Simulation summary

We ran HSE06 ΔSCF on r2SCAN+rVV10 geometries on a surface Hf atom (bonded to 5 O and N, and to Cl of the adsorbate; 1.3 Å below the adsorbate-free surface's top heavy atom) beside intact adsorbed Cl2 on aminated m-HfO2(001) surface with bridging NH2 and bridging OH coverages of 3.8 and 3.8 nm⁻², respectively (adsorbate coverage of 0.95 per nm²) (remark: its lab check passed, but had no case like this; the surface is metastable, as it has a lower form; at best metastable, as a reacted form is lower; a bond of the surface opens; less sure for a transition metal in a compound) and found that its Hf 4f7/2 binding energy shift relative to the substrate peak is -0.13 eV.